r2SCAN+U predicts that TiTaO₄ in P2₁/c, #14 has a volume of 11.4 Å³/atom.
r2SCAN meta-GGA predicts that Tl₂Cr₃Se₆ in C2/m, #12 has a volume of 24.4 Å³/atom.
r2SCAN meta-GGA gives BaPtPb₃ in I4mm, #107 a volume of 30.0 Å³/atom.
r2SCAN meta-GGA gives Ru₂PdAl₃ in Cmmm, #65 a volume of 13.4 Å³/atom.
r2SCAN meta-GGA predicts that V₄ZnC₂P in P6̄m2, #187 has a volume of 11.5 Å³/atom.
r2SCAN meta-GGA predicts that Li₂Tl₃NpF₉ in P3̄m1, #164 has a volume of 15.5 Å³/atom.
r2SCAN meta-GGA predicts that CaYMg₃₀O₃₂ in P4/mmm, #123 has a volume of 9.8 Å³/atom.
r2SCAN meta-GGA gives W₂Ru₅Ir in Amm2, #38 a volume of 14.1 Å³/atom.
r2SCAN meta-GGA predicts that La₆CoPtIn₂ in P1̄, #2 has a volume of 32.7 Å³/atom.
r2SCAN+rVV10 predicts that KPt₂Te₃ in R3̄m, #166 has a volume of 29.3 Å³/atom.
r2SCAN meta-GGA predicts that V₃Mn₂Fe in P4/mmm, #123 has a volume of 13.3 Å³/atom.
r2SCAN meta-GGA predicts that Fe₃NiPt₂ in C2/m, #12 has a volume of 13.2 Å³/atom.